DFT results

[a calculation of effective masses (r²SCAN on HSE06's structure, without spin-orbit coupling)] Li2GeO3 (Cmc21): smallest principal effective mass of holes = 2.90 m₀, hole effective mass in the heaviest direction = 7.89 m₀, splitting between the top two valence bands at the VBM = 0.00 eV, minimum energy separation to the next conduction band for states near the CBM = 3.34 eV, smallest energy separation to the next band among states near the valence band maximum = 0.00 eV
[Boltzmann equation in r²SCAN] beta-Al2TiO5 (Cmcm), temperature: 300, grain: 20: isotropic average of the lattice thermal conductivity tensor at 300 K (Boltzmann transport, r2SCAN meta-GGA) = 12.52 W/m-K, lattice thermal conductivity along the least conductive direction at 300 K (BTE, r2SCAN) = 11.15 W/m-K, max/min LTC anisotropy at 300 K (DFT-r2SCAN + BTE) = 1.19, mean phonon Γ/ω at 300 K (r2SCAN BTE) = 2.4 %, relative coherence contribution to the lattice thermal conductivity at 300 K (BTE, r2SCAN) = 7 %, lattice contribution to the thermal conductivity κ_lat (300 K, 20 nm grains, r2SCAN) = 4.6 W/m-K; vs observed: thermal conductivity = 2 W/(m K)